Relaxed structures from a DFT study of interstitial Na at the threading screw (c-type) dislocation in ZnO (P63mc)

They can include metastable forms and reference structures, such as a clean host or a free molecule. Learned potentials proposed many of the starting structures, and made any amorphous part.

The defect in the dipole's cell (NaO336Zn336, charge +3), relaxed in r2SCAN:
673
Lattice="17.7143 -19.567 2.6031 20.9673 19.567 -2.603 0 0 10.4225" pbc="T T T"
O 27.655 12.122 -1.498
O 18.062 12.103 -1.413
O 16.509 14.868 -1.43
O 21.243 12.132 -1.283
O 24.449 12.149 -1.312
O 19.644 14.964 -1.19
Zn 14.753 10.257 -1.061
O 22.856 14.961 -1.131
Zn 27.705 10.248 -0.914
Zn 16.402 12.98 -0.874
O 21.23 17.774 -0.884
Zn 16.386 7.492 -0.849
Zn 18.007 10.237 -0.798
Zn 19.598 7.445 -0.661
Zn 26.032 7.514 -0.749
Zn 21.221 10.257 -0.683
Zn 24.446 10.279 -0.717
Zn 26.096 13.049 -0.717
Zn 19.619 13.061 -0.669
Zn 17.97 4.661 -0.563
Zn 22.826 7.464 -0.625
Zn 22.847 13.061 -0.614
Zn 18.01 15.861 -0.585
Zn 24.429 4.681 -0.473
Zn 21.2 4.667 -0.449
Zn 21.243 15.85 -0.439
Zn 19.583 1.887 -0.204
Zn 22.786 1.887 -0.165
Zn 25.968 1.884 -0.244
O 32.381 1.855 -0.161
Zn 28.744 2.375 -0.236
O 5.141 4.659 -0.129
Zn 17.917 -0.894 0.12
Zn 21.17 -0.903 0.135
Zn 1.903 0.903 0.059
Zn 5.136 0.896 0.072
Zn 34.033 0.889 0.145
Zn 37.346 0.889 0.09
O 8.313 4.781 0.078
Zn 14.582 -0.888 0.204
Zn 24.404 -0.902 0.228
Zn 8.325 0.851 0.188
O 9.783 2.145 0.172
O 34.023 4.629 0.186
O 29.206 -2.007 0.34
O 9.989 7.473 0.425
Zn 16.335 -3.667 0.53
Zn 27.625 -0.838 0.454
Zn 6.732 3.672 0.486
O 11.46 -4.66 0.62
O 11.639 4.663 0.616
O 11.593 10.275 0.583
Zn 25.999 -3.67 0.651
Zn 11.539 1.551 0.746
O 30.803 4.589 0.726
O 30.931 -4.587 0.757
O 13.211 7.477 0.795
Zn 13.123 -3.595 0.862
Zn 32.505 3.527 0.875
Zn 9.824 3.941 0.935
Zn 8.28 6.585 0.856
O 29.249 7.413 0.936
O 14.807 10.28 0.919
Zn 27.593 -6.568 0.995
O 8.286 -4.625 1.088
Zn 29.111 -3.888 1.115
O 32.705 -1.96 1.126
O 13.418 2.013 1.099
O 16.418 7.471 1.129
O 27.64 10.23 1.065
O 16.417 13.083 1.1
Zn 11.571 -6.516 1.242
Zn 30.841 -1.795 1.227
O 9.95 -1.747 1.211
O 27.639 4.591 1.238
O 14.821 4.7 1.153
Zn 11.534 6.545 1.227
O 26.019 7.437 1.224
O 18.022 10.27 1.178
O 19.605 7.435 1.317
O 21.218 10.271 1.295
O 24.426 10.275 1.26
O 19.625 13.103 1.309
O 26.05 13.089 1.264
Zn 9.962 -9.328 1.38
Zn 30.859 -6.509 1.351
O 5.112 -4.613 1.387
O 17.977 4.611 1.416
Zn 30.941 6.473 1.353
O 22.816 7.445 1.354
Zn 13.137 9.347 1.394
O 22.832 13.094 1.363
O 18.021 15.929 1.393
Zn 9.977 -3.724 1.517
O 29.174 1.768 1.548
O 21.198 4.619 1.531
O 24.428 4.62 1.506
Zn 29.309 9.299 1.542
O 21.237 15.903 1.538
Zn 8.354 -6.522 1.609
O 6.72 -1.812 1.566
O 35.697 -1.76 1.628
Zn 14.747 12.138 1.55
Zn 32.567 -3.875 1.683
O 3.507 -1.803 1.709
O 16.318 1.773 1.69
O 25.988 1.818 1.747
Zn 13.133 3.852 1.675
Zn 14.748 6.595 1.666
Zn 16.366 9.351 1.705
Zn 27.671 12.075 1.741
O 19.557 1.81 1.777
O 22.789 1.817 1.815
Zn 29.375 3.854 1.836
Zn 27.683 6.544 1.753
Zn 26.058 9.328 1.81
Zn 17.997 12.127 1.822
Zn 16.387 14.916 1.8
Zn 17.963 6.523 1.913
Zn 19.599 9.321 1.89
Zn 22.828 9.334 1.931
Zn 21.219 12.131 1.95
Zn 24.456 12.134 1.922
Zn 6.764 -3.742 1.994
O 1.896 0.986 2.04
Zn 16.321 3.729 2.017
Zn 21.201 6.531 2.028
Zn 24.436 6.539 1.991
Zn 19.606 14.931 2.043
Zn 3.518 -3.727 2.147
O 17.91 -0.991 2.104
O 21.19 -0.977 2.118
O 5.157 0.988 2.059
O 37.306 0.998 2.07
Zn 22.848 14.919 2.102
O 14.55 -1.036 2.233
O 24.468 -0.974 2.213
Zn 11.062 -0.678 2.238
O 8.372 1.008 2.183
O 33.937 1.088 2.19
Zn 19.562 3.74 2.204
Zn 22.807 3.747 2.244
Zn 26.066 3.767 2.15
Zn 8.254 -0.926 2.281
Zn 34.051 -0.901 2.259
Zn 14.6 0.97 2.318
O 19.602 -14.909 2.407
O 19.565 -3.751 2.386
O 22.823 -3.745 2.435
Zn 5.127 -0.953 2.419
Zn 37.324 -0.943 2.435
Zn 21.232 17.7 2.351
O 16.332 -14.914 2.489
O 16.311 -3.752 2.508
O 27.751 -0.99 2.455
Zn 1.891 -0.944 2.451
Zn 30.269 0.587 2.523
Zn 17.927 0.948 2.478
Zn 21.157 0.952 2.533
O 6.766 3.759 2.476
O 17.967 -12.132 2.608
O 21.217 -12.115 2.586
O 19.587 -9.325 2.632
O 17.959 -6.532 2.611
O 21.2 -6.525 2.571
O 26.075 -3.734 2.635
Zn 27.459 0.935 2.575
Zn 24.367 0.962 2.576
O 11.527 1.085 2.647
O 24.432 -12.072 2.718
O 16.348 -9.347 2.743
O 22.822 -9.301 2.678
O 24.451 -6.519 2.695
O 14.714 -12.133 2.794
O 14.72 -6.577 2.813
Zn 19.546 -1.832 2.824
Zn 3.521 1.833 2.774
Zn 35.699 1.832 2.837
O 8.354 6.568 2.832
O 26.072 -9.316 2.879
O 13.073 -3.792 2.852
Zn 16.282 -1.81 2.864
Zn 22.795 -1.83 2.876
Zn 6.731 1.832 2.898
O 9.956 3.843 2.883
O 32.437 3.817 2.876
Zn 17.987 -15.878 2.972
Zn 21.219 -15.883 2.966
O 13.1 -9.338 3.007
O 27.681 -6.527 2.971
Zn 14.756 -15.896 3.129
O 11.471 -12.14 3.119
Zn 17.96 -4.629 3.129
Zn 21.179 -4.628 3.09
O 29.281 -3.752 3.083
Zn 26.035 -1.823 3.063
O 30.898 -1.108 3.05
Zn 5.11 4.636 3.092
Zn 19.602 -13.083 3.16
Zn 22.814 -13.08 3.218
Zn 19.587 -7.449 3.231
O 11.495 -6.525 3.221
Zn 24.402 -4.626 3.213
Zn 9.825 1.917 3.205
O 11.597 6.505 3.208
Zn 16.377 -13.09 3.26
Zn 17.993 -10.28 3.287
Zn 21.202 -10.262 3.259
Zn 16.388 -7.472 3.344
Zn 22.797 -7.43 3.276
O 30.92 -6.48 3.331
Zn 14.768 -4.683 3.319
O 30.851 6.485 3.337
Zn 24.399 -10.228 3.392
O 9.886 -9.333 3.358
Zn 13.2 -1.937 3.414
Zn 32.618 1.961 3.401
Zn 8.256 4.686 3.391
Zn 34.152 4.675 3.352
O 13.2 9.303 3.374
Zn 13.154 -13.097 3.512
Zn 14.772 -10.277 3.471
Zn 26.004 -7.449 3.476
Zn 27.571 -4.662 3.536
O 9.79 -3.841 3.488
O 29.249 9.3 3.521
O 14.816 12.112 3.528
Zn 13.17 -7.473 3.641
O 8.26 -6.557 3.589
O 32.535 -3.658 3.643
Zn 29.169 -1.888 3.617
O 13.125 3.58 3.639
O 14.779 6.459 3.639
Zn 9.921 7.458 3.644
Zn 27.638 -10.229 3.656
O 29.101 3.911 3.741
O 27.591 6.578 3.723
O 16.407 9.287 3.682
O 27.638 12.104 3.719
Zn 11.558 -10.283 3.789
Zn 29.246 -7.428 3.789
Zn 11.557 -4.651 3.823
O 26.017 9.34 3.784
Zn 11.534 10.26 3.819
O 18.046 12.098 3.796
O 16.478 14.896 3.77
Zn 11.471 4.658 3.867
O 17.993 6.462 3.891
O 19.626 9.284 3.866
O 22.828 9.307 3.909
O 21.239 12.127 3.928
O 24.445 12.153 3.899
Zn 9.953 -7.475 4.008
Zn 30.845 -4.639 3.976
O 6.7 -3.646 3.983
O 11.361 -1.32 3.989
O 30.693 1.57 4.047
O 16.355 3.644 3.993
Zn 30.958 4.623 3.967
O 21.211 6.478 4.005
O 24.414 6.484 3.969
Zn 13.12 7.45 4.044
O 19.642 14.948 4.022
O 3.486 -3.669 4.126
O 26.015 3.665 4.136
Zn 29.32 7.443 4.146
O 22.859 14.962 4.081
O 19.578 3.674 4.181
O 22.801 3.676 4.222
Zn 14.751 10.241 4.154
Zn 9.573 -2.151 4.345
O 8.213 -0.792 4.26
O 34.1 -0.786 4.257
O 14.566 0.845 4.316
Zn 14.675 4.614 4.347
Zn 27.692 10.231 4.305
Zn 16.388 13.008 4.321
O 21.245 17.765 4.331
Zn 8.281 -4.773 4.364
Zn 32.429 -1.829 4.365
O 1.882 -0.882 4.429
O 5.09 -0.871 4.398
O 37.333 -0.874 4.412
Zn 12.729 1.752 4.403
Zn 16.344 7.434 4.358
Zn 17.985 10.227 4.406
O 27.534 0.846 4.534
O 17.909 0.89 4.454
O 21.166 0.894 4.51
Zn 27.557 4.831 4.544
Zn 19.575 7.438 4.546
Zn 26.016 7.514 4.461
Zn 21.21 10.252 4.528
Zn 24.436 10.283 4.493
Zn 19.609 13.046 4.542
Zn 26.09 13.058 4.495
Zn 5.117 -4.653 4.613
O 24.391 0.889 4.551
Zn 28.876 2.225 4.614
Zn 22.809 7.464 4.589
Zn 22.841 13.061 4.598
Zn 17.999 15.834 4.632
Zn 17.922 4.642 4.651
Zn 24.405 4.676 4.733
O 19.579 -1.872 4.805
Zn 35.68 -1.855 4.836
O 3.572 1.884 4.754
Zn 16.213 1.857 4.814
O 35.789 1.92 4.814
Zn 21.174 4.662 4.761
Zn 21.239 15.842 4.77
O 21.23 -15.811 4.946
Zn 3.495 -1.875 4.95
Zn 6.694 -1.872 4.891
O 16.327 -1.873 4.853
O 22.847 -1.872 4.856
O 6.871 1.867 4.882
O 17.975 -15.801 4.951
O 26.154 -1.856 5.047
Zn 19.522 1.879 4.997
O 14.72 -15.791 5.106
O 19.606 -13.031 5.138
O 17.957 -4.648 5.108
O 21.211 -4.646 5.069
O 10.231 1.877 5.132
Zn 22.76 1.89 5.055
Zn 25.954 1.92 5.078
O 5.18 4.648 5.075
O 16.355 -13.029 5.237
O 22.844 -13.025 5.198
O 21.22 -10.232 5.238
O 19.593 -7.441 5.209
O 24.477 -4.636 5.194
O 17.988 -10.254 5.264
O 16.379 -7.486 5.321
O 22.839 -7.427 5.254
O 14.785 -4.774 5.299
Zn 17.959 -0.889 5.327
Zn 21.196 -0.899 5.345
Zn 1.941 0.907 5.268
Zn 5.193 0.898 5.288
Zn 37.405 0.904 5.285
O 34.158 4.787 5.338
Zn 17.991 -17.726 5.375
O 14.735 -10.234 5.448
O 24.453 -10.22 5.368
O 13.31 -2.138 5.394
Zn 24.447 -0.897 5.423
Zn 14.762 -0.842 5.418
Zn 8.543 0.893 5.383
Zn 34.263 0.87 5.405
O 32.801 2.166 5.362
O 8.435 4.649 5.359
O 13.115 -12.995 5.487
O 26.079 -7.44 5.452
O 27.716 -4.641 5.506
Zn 19.608 -14.936 5.639
O 27.699 -10.238 5.634
O 13.104 -7.466 5.623
Zn 19.585 -3.677 5.619
O 29.489 -1.807 5.596
O 10.006 7.457 5.622
Zn 16.386 -14.938 5.73
Zn 16.359 -3.665 5.719
Zn 22.811 -3.682 5.665
Zn 27.72 -0.85 5.667
Zn 6.762 3.665 5.719
Zn 18.003 -12.135 5.841
Zn 21.211 -12.116 5.818
O 11.495 -10.265 5.769
O 29.323 -7.442 5.768
Zn 17.99 -6.483 5.837
Zn 21.2 -6.481 5.805
O 11.454 -4.655 5.819
O 11.641 4.661 5.839
O 11.594 10.258 5.797
Zn 19.601 -9.302 5.864
Zn 22.807 -9.287 5.916
Zn 24.423 -6.48 5.928
Zn 26.036 -3.667 5.882
Zn 31.044 1.511 5.918
Zn 14.793 -12.115 6.014
Zn 24.401 -12.095 5.965
Zn 16.405 -9.337 5.977
O 9.881 -7.469 5.99
O 30.957 -4.649 5.951
Zn 11.553 -1.556 5.963
O 30.826 4.646 5.952
O 13.201 7.455 6.019
Zn 26.029 -9.305 6.11
Zn 14.812 -6.584 6.063
Zn 9.98 3.587 6.065
Zn 8.34 6.494 6.051
O 29.243 7.465 6.131
O 14.807 10.258 6.131
Zn 13.169 -9.336 6.237
Zn 27.642 -6.509 6.193
Zn 13.268 -3.937 6.152
Zn 32.661 3.94 6.196
O 8.268 -4.695 6.34
Zn 29.262 -3.708 6.275
O 9.673 -2.006 6.296
O 32.612 -1.88 6.349
O 14.805 4.623 6.32
O 16.405 7.443 6.333
O 27.65 10.282 6.284
O 16.45 13.016 6.297
Zn 11.569 -12.135 6.36
Zn 11.558 -6.54 6.424
O 26.006 7.484 6.437
O 18.029 10.238 6.382
O 13.136 1.742 6.461
O 27.601 4.701 6.513
Zn 11.522 6.514 6.464
O 19.61 7.428 6.525
O 21.225 10.269 6.507
O 24.424 10.295 6.47
O 19.637 13.092 6.521
O 26.064 13.11 6.474
Zn 9.957 -9.338 6.587
Zn 30.86 -6.52 6.59
O 5.113 -4.602 6.592
O 29.157 1.966 6.559
O 17.981 4.618 6.633
Zn 30.922 6.539 6.563
O 22.819 7.447 6.567
Zn 13.138 9.327 6.605
O 22.842 13.101 6.575
O 18.044 15.915 6.618
Zn 13.114 3.721 6.748
O 21.208 4.617 6.741
O 24.432 4.618 6.714
Zn 14.759 12.119 6.75
O 21.255 15.903 6.748
Zn 32.51 -3.791 6.833
O 35.725 -1.805 6.819
O 16.37 1.818 6.809
Zn 14.739 6.523 6.837
Zn 29.314 9.342 6.753
Zn 8.342 -6.587 6.857
Zn 9.951 -3.849 6.869
O 3.525 -1.799 6.931
O 6.766 -1.766 6.864
Zn 30.909 -1.114 6.87
Zn 16.366 9.324 6.906
O 19.58 1.815 6.978
O 22.822 1.815 7.033
O 26.085 1.797 7.049
Zn 29.308 3.863 6.98
Zn 27.678 6.627 6.975
Zn 26.065 9.372 7.022
Zn 18.025 12.086 7.032
Zn 16.456 14.828 7.011
Zn 17.964 6.528 7.122
Zn 19.611 9.31 7.1
Zn 22.838 9.337 7.141
Zn 24.472 12.152 7.133
Zn 6.765 -3.72 7.196
O 1.945 0.984 7.249
Zn 16.325 3.749 7.235
Zn 21.207 6.528 7.237
Zn 24.444 6.541 7.196
Zn 21.236 12.128 7.161
O 17.94 -0.979 7.314
O 21.203 -0.974 7.327
O 5.205 0.998 7.27
O 37.403 0.987 7.267
Zn 19.632 14.92 7.252
Zn 22.87 14.927 7.312
O 18.036 -17.669 7.353
Zn 3.52 -3.725 7.365
O 14.717 -1.007 7.417
O 24.464 -0.983 7.404
O 8.565 1.049 7.41
O 34.277 0.984 7.37
Zn 19.571 3.742 7.408
Zn 26.07 3.76 7.361
Zn 8.472 -0.956 7.494
Zn 34.071 -0.957 7.452
Zn 12.04 0.648 7.475
O 31.362 0.678 7.529
Zn 14.837 0.926 7.518
Zn 22.816 3.745 7.458
O 19.631 -14.907 7.619
O 19.579 -3.745 7.598
O 22.825 -3.746 7.643
Zn 5.148 -0.941 7.644
Zn 37.327 -0.95 7.633
Zn 21.253 17.701 7.555
O 16.376 -14.897 7.71
O 16.33 -3.752 7.709
O 27.757 -0.979 7.665
Zn 1.901 -0.945 7.664
Zn 17.954 0.961 7.675
Zn 21.181 0.955 7.737
Zn 27.799 1.019 7.688
O 6.787 3.758 7.697
O 17.993 -12.122 7.819
O 21.24 -12.122 7.798
O 19.602 -9.326 7.843
O 17.972 -6.531 7.818
O 21.21 -6.53 7.782
Zn 24.427 0.953 7.761
O 24.477 -12.125 7.94
O 22.84 -9.32 7.892
O 24.451 -6.524 7.906
O 26.066 -3.727 7.859
O 11.554 -1.106 7.885
O 14.765 -12.073 7.994
O 16.371 -9.327 7.954
O 14.742 -6.563 8.04
Zn 19.568 -1.825 8.041
Zn 3.565 1.839 7.982
Zn 6.825 1.813 8.043
O 8.37 6.576 8.026
O 26.073 -9.339 8.085
O 13.138 -3.843 8.101
Zn 16.357 -1.826 8.138
Zn 22.804 -1.829 8.086
Zn 35.857 1.834 8.119
O 10.027 3.791 8.057
O 32.473 3.777 8.137
Zn 18.017 -15.876 8.188
Zn 21.248 -15.883 8.175
O 13.11 -9.319 8.217
O 27.671 -6.573 8.168
Zn 14.791 -15.881 8.33
O 11.488 -12.11 8.345
Zn 17.98 -4.632 8.331
Zn 21.188 -4.633 8.301
O 29.265 -3.846 8.251
Zn 26.036 -1.796 8.251
Zn 32.767 1.838 8.302
Zn 5.132 4.628 8.314
Zn 19.62 -13.082 8.373
Zn 22.833 -13.093 8.433
Zn 19.597 -7.451 8.442
O 11.495 -6.501 8.406
Zn 24.398 -4.63 8.425
Zn 13.266 -1.921 8.448
O 11.596 6.523 8.444
Zn 16.398 -13.073 8.466
Zn 18.007 -10.275 8.502
Zn 21.212 -10.269 8.471
Zn 22.804 -7.445 8.486
Zn 8.327 4.678 8.52
O 30.843 6.457 8.545
Zn 24.415 -10.271 8.598
O 9.891 -9.294 8.568
Zn 16.411 -7.463 8.573
O 30.917 -6.506 8.571
Zn 14.836 -4.686 8.61
Zn 9.903 1.937 8.618
Zn 34.192 4.642 8.642
O 13.201 9.327 8.584
Zn 13.215 -12.982 8.746
Zn 14.793 -10.232 8.69
Zn 25.996 -7.474 8.679
Zn 27.558 -4.706 8.7
O 13.307 3.841 8.719
O 29.258 9.298 8.732
O 14.817 12.132 8.734
Zn 13.171 -7.452 8.843
O 8.31 -6.459 8.831
O 32.616 -3.834 8.813
O 9.958 -3.589 8.834
Zn 29.085 -1.989 8.754
O 30.944 -1.458 8.793
O 14.831 6.554 8.818
Zn 27.639 -10.252 8.865
O 27.622 6.579 8.948
Zn 9.918 7.462 8.865
O 16.422 9.33 8.886
Zn 11.561 -10.246 9.002
Zn 29.238 -7.444 9.002
O 29.173 3.733 8.977
Zn 11.535 4.648 9.043
O 26.031 9.341 8.997
Zn 11.53 10.264 9.026
Zn 11.617 -4.656 9.072
O 18.01 6.479 9.104
O 19.638 9.288 9.079
O 22.836 9.308 9.119
Zn 9.972 -7.442 9.24
Zn 30.853 -4.636 9.167
O 6.733 -3.639 9.173
O 11.74 1.318 9.214
O 16.394 3.649 9.225
Zn 30.983 4.599 9.171
O 21.226 6.48 9.215
O 24.431 6.484 9.175
Zn 13.137 7.47 9.235
O 3.512 -3.666 9.342
O 26.041 3.671 9.347
O 19.609 3.676 9.388
O 22.825 3.678 9.436
Zn 29.346 7.453 9.381
Zn 8.404 -4.615 9.539
O 8.499 -0.83 9.495
O 34.145 -0.832 9.46
O 14.891 0.793 9.496
Zn 6.743 -7.425 9.552
Zn 32.641 -2.038 9.551
Zn 10.308 -1.752 9.576
O 1.911 -0.886 9.643
O 5.171 -0.881 9.62
O 37.353 -0.875 9.617
Zn 13.529 2.151 9.571
Zn 14.808 4.776 9.601
Na 30.68 0.546 9.659
O 18.004 0.877 9.654
O 21.2 0.885 9.716
O 24.398 0.863 9.744
O 27.679 0.872 9.722
Zn 27.608 4.82 9.69
Zn 5.159 -4.631 9.827
Zn 6.857 -1.85 9.994
O 19.549 -1.875 10.023
O 3.526 1.884 9.962
O 6.771 1.884 10.032
Zn 3.547 -1.866 10.15
O 16.25 -1.865 10.123
O 22.818 -1.88 10.07
Zn 35.717 -1.859 10.059
Zn 16.396 1.879 10.14
O 35.677 1.871 10.101
O 17.995 -15.802 10.169
O 21.247 -15.805 10.155
O 26.096 -1.853 10.243
O 14.738 -15.803 10.321
O 21.185 -4.65 10.28
O 17.922 -4.646 10.314
O 16.354 -13.022 10.446
O 19.603 -13.024 10.35
O 22.843 -13.033 10.411
O 21.209 -10.233 10.449
O 19.572 -7.438 10.421
O 24.442 -4.646 10.405
O 12.915 -1.878 10.375
O 17.968 -10.238 10.479
O 16.332 -7.447 10.548
O 22.82 -7.432 10.464
Zn 18.055 -17.726 10.597
O 24.439 -10.233 10.573
O 14.671 -4.655 10.578
O 13.12 -13.034 10.721
O 14.725 -10.239 10.667
O 26.042 -7.472 10.658
O 27.62 -4.726 10.684
O 27.694 -10.234 10.847
O 13.086 -7.462 10.821
Zn 19.559 -3.683 10.83
Zn 16.403 -14.928 10.93
Zn 19.627 -14.929 10.85
Zn 22.784 -3.689 10.879
Zn 21.214 -12.117 11.03
O 11.492 -10.273 10.98
O 29.309 -7.431 10.987
Zn 21.185 -6.486 11.016
Zn 18 -12.123 11.052
Zn 19.593 -9.3 11.077
Zn 22.801 -9.292 11.122
Zn 17.971 -6.48 11.056
Zn 24.404 -6.487 11.137
Zn 14.794 -12.117 11.242
Zn 24.41 -12.11 11.163
Zn 16.384 -9.309 11.191
O 9.893 -7.458 11.215
Zn 26.011 -9.329 11.323
Zn 14.752 -6.503 11.262
Zn 13.162 -9.325 11.451
Zn 11.566 -12.145 11.563
O 17.984 -17.681 12.578
